First-principles data

crystal  system  theory  remark  minimum pseudocubic lattice parameter [Å]  intermediate pseudocubic lattice parameter [Å]  longest pseudocubic lattice parameter [Å]
Ce-doped monoclinic (P21/c) ZrO2 with 12.5% of the cation sites substituted, the dopants filling adjacent cation planes in turn, normal to the polar phase's c axis  fully relaxed Zr28Ce4O64 supercell  r2SCAN  -  5.209  5.262  5.389
tetragonal (P42/nmc) ZrO2 with Te on 3.12% of the cation sites  stress-free, one quasi-random Zr31TeO64 cell  HSE06  not checked against measurements  5.087  5.087  5.217
(In, Ta):ZrO2, antipolar orthorhombic Pbca, In/(all cations) = 6.25%, Ta/(all cations) = 6.25%  unstressed, disorder represented by a single Zr28In2Ta2O64 quasirandom cell  r2SCAN+rVV10  not checked against measurements  5.025  5.079  5.252
polar orthorhombic (Pca21) Hf0.5Zr0.5O2 with Ce on 6.25% of the cation sites  clamped to the polar phase's (001) plane at -3% biaxial strain, in its own lowest orientation, one quasi-random Hf15Zr15Ce2O64 cell  LDA  not checked against measurements  4.874  5.058  5.278
Ti-doped polar orthorhombic Hf0.5Zr0.5O2 (Pca2₁) with Ti on 6.25% of cation sites  ε_xx = ε_yy = +1% referred to the polar phase's (001) plane, this phase's own lowest-energy orientation, one SQS realization, Hf15Zr15Ti2O64  r2SCAN  not checked against measurements  5.014  5.081  5.318
oxygen-deficient antipolar Pbca Hf0.5Zr0.5O2 with cation fractions of 6.25% La and 6.25% Al compensated by vacancies at 3.12% of the oxygen positions  unstressed, disorder represented by a single Hf14Zr14La2Al2O62 quasirandom cell  r2SCAN+rVV10  not checked against measurements  5.050  5.111  5.198
silicon-doped o-HfO2 (Pbcn), dopant content 6.25% of cation sites  ε_xx = ε_yy = +1% referred to the polar phase's (111) plane, this phase's own lowest-energy orientation, one SQS realization, Hf30Si2O64  r2SCAN+rVV10  not checked against measurements  4.945  5.108  5.489
tetragonal (P42/nmc) ZrO2 with Sc on 3.12% of the cation sites and Nb on 3.12% of the cation sites  stress-free, one quasi-random Zr30ScNbO64 cell  r2SCAN+rVV10  not checked against measurements  5.077  5.078  5.200
Ba-doped polar orthorhombic ZrO2 (Pca2₁) with Ba on 3.12% of cation sites and charge-compensating vacancies on 1.56% of O sites  ε_xx = ε_yy = -2% referred to the polar phase's (111) plane, this phase's own lowest-energy orientation, one SQS realization, Zr31BaO63  PBEsol  not checked against measurements  5.017  5.060  5.231
vacancy-compensated In-doped HfO2 (monoclinic, P21/c) with 6.25% In on cation sites and 1.56% vacancies on O sites  ε_xx = ε_yy = -2% referred to the polar phase's (111) plane, this phase's own lowest-energy orientation, one SQS realization, Hf30In2O63  r2SCAN+rVV10  not checked against measurements; the monoclinic phase is strongly distorted  5.028  5.143  5.337
vacancy-compensated Mg-doped HfO2 (monoclinic, P21/c) with 3.12% Mg on cation sites and 1.56% vacancies on O sites  ε_xx = ε_yy = -2% referred to the polar phase's (001) plane, this phase's own lowest-energy orientation, one SQS realization, Hf31MgO63  r2SCAN+rVV10  not checked against measurements  4.915  5.118  5.333
antipolar Pbca-Hf0.5Zr0.5O2 with 6.25% of the host cations replaced by silicon  ε_xx = ε_yy = +3% referred to the polar phase's (001) plane, this phase's own lowest-energy orientation, one SQS realization, Hf15Zr15Si2O64  r2SCAN+rVV10  not checked against measurements  4.875  5.173  5.453
tetragonal P42/nmc phase of HfO2 with La (3.12% of cation sites) and Gd (3.12% of cation sites), charge-balanced by vacancies on 1.56% of the O sublattice  unstressed, disorder represented by a single Hf30LaGdO63 quasirandom cell  PBEsol  not checked against measurements; the tetragonal cell is distorted, and is tetragonal only on average  5.090  5.092  5.166
tetragonal (P42/nmc) Hf0.5Zr0.5O2 doped with 9.38 at.% Ge (cation basis)  unstressed, disorder represented by a single Zr15Hf14Ge3O64 quasirandom cell  PBEsol  not checked against measurements  5.039  5.044  5.195
Sm:HfO2 in the non-polar Pbcn phase, with Sm on 6.25% of cation sites and compensating V_O on 1.56% of O sites  unstressed, disorder represented by a single Hf30Sm2O63 quasirandom cell  r2SCAN+rVV10  not checked against measurements  4.993  5.193  5.615
monoclinic (P21/c) Hf0.5Zr0.5O2 with Ca on 3.12% of the cation sites, compensating vacancies on 1.56% of the O sites and uncompensated vacancies on 3.12% of the O sites  stress-free, one quasi-random Zr16Hf15CaO61 cell  r2SCAN  not checked against measurements  5.134  5.198  5.320
Ge-doped monoclinic Hf0.5Zr0.5O2 (P21/c) with 18.8% of cation sites substituted  unstressed, disorder represented by a single Hf13Zr13Ge6O64 quasirandom cell  HSE06  not checked against measurements; the monoclinic phase is strongly distorted  5.068  5.075  5.366
monoclinic (P21/c) HfO2 with Al on 12.5% of the cation sites, Ge on 6.25% of the cation sites and compensating vacancies on 3.12% of the O sites  stress-free, one quasi-random Hf26Al4Ge2O62 cell  PBEsol  not checked against measurements  5.066  5.093  5.255
polar o-phase (Pca21) HfO2 containing uncompensated O vacancies at a site concentration of 1.56%  Hf32O63 cell, energetically most favorable orientation of this phase when held to the polar phase's (001) plane at -2% equibiaxial strain  r2SCAN+rVV10  not checked against measurements  4.916  5.125  5.245
(Ca, W) co-doped monoclinic ZrO2 (P21/c) with 6.25% Ca and 6.25% W on the cation sites  unstressed, disorder represented by a single Zr28Ca2W2O64 quasirandom cell  PBEsol  not checked against measurements  5.132  5.215  5.291
monoclinic (P21/c) Hf0.5Zr0.5O2 with Dy on 18.8% of the cation sites and compensating vacancies on 4.69% of the O sites  stress-free, one quasi-random Hf13Zr13Dy6O61 cell  HSE06  not checked against measurements  5.211  5.222  5.352
vacancy-compensated Cr-doped ZrO2 (monoclinic, P21/c) with 18.8% Cr on cation sites and 4.69% vacancies on O sites  unstressed, disorder represented by a single Zr26Cr6O61 quasirandom cell  LDA  not checked against measurements  5.057  5.077  5.216
oxygen-deficient antipolar Pbca HfO2 with cation fractions of 3.12% Y and 3.12% Gd compensated by vacancies at 1.56% of the oxygen positions  unstressed, disorder represented by a single Hf30YGdO63 quasirandom cell  LDA  not checked against measurements  4.966  5.030  5.191
tetragonal P42/nmc phase of Hf0.5Zr0.5O2 with La (6.25% of cation sites) and Ce (3.12% of cation sites), charge-balanced by vacancies on 1.56% of the O sublattice  unstressed, disorder represented by a single Zr15Hf14La2CeO63 quasirandom cell  r2SCAN  not checked against measurements  5.129  5.142  5.217
vacancy-compensated Gd-doped Hf0.5Zr0.5O2 (monoclinic, P21/c) with 12.5% Gd on cation sites and 3.12% vacancies on O sites  ε_xx = ε_yy = +2% referred to the polar phase's (111) plane, this phase's own lowest-energy orientation, one SQS realization, Hf14Zr14Gd4O62  LDA  not checked against measurements  4.976  5.096  5.304
tetragonal (P42/nmc) ZrO2 with Si on 6.25% of the cation sites and Sn on 6.25% of the cation sites  stress-free, one quasi-random Zr28Si2Sn2O64 cell  HSE06  not checked against measurements; the tetragonal cell is distorted, and is tetragonal only on average  5.046  5.060  5.264
antipolar orthorhombic (Pbca) ZrO2 doped with 6.25 cat.% Y, charge-compensated by oxygen vacancies on 1.56% of the O sites  ε_xx = ε_yy = -3% referred to the polar phase's (111) plane, this phase's own lowest-energy orientation, one SQS realization, Zr30Y2O63  PBEsol  not checked against measurements  4.988  5.049  5.200
tetragonal (P42/nmc) HfO2 with Sc on 6.25% of the cation sites and compensating vacancies on 1.56% of the O sites  stress-free, one quasi-random Hf30Sc2O63 cell  PBEsol  not checked against measurements  5.045  5.045  5.144
antipolar orthorhombic (Pbca) HfO2 doped with 18.8 cat.% Fe, charge-compensated by oxygen vacancies on 4.69% of the O sites  unstressed, disorder represented by a single Hf26Fe6O61 quasirandom cell  r2SCAN  not checked against measurements  4.992  5.050  5.194
Ce-doped monoclinic HfO2 (P21/c) with 6.25% of cation sites substituted  ε_xx = ε_yy = -1% referred to the polar phase's (001) plane, this phase's own lowest-energy orientation, one SQS realization, Hf30Ce2O64  PBEsol  not checked against measurements  4.995  5.195  5.329
vacancy-compensated Mg-doped ZrO2 (monoclinic, P21/c) with 3.12% Mg on cation sites and 1.56% vacancies on O sites  ε_xx = ε_yy = +1% referred to the polar phase's (001) plane, this phase's own lowest-energy orientation, one SQS realization, Zr31MgO63  r2SCAN+rVV10  not checked against measurements  5.109  5.247  5.314
tetragonal (P42/nmc) ZrO2 with Te on 12.5% of the cation sites  stress-free, one quasi-random Zr28Te4O64 cell  HSE06  not checked against measurements; the tetragonal cell is distorted, and is tetragonal only on average  5.150  5.153  5.292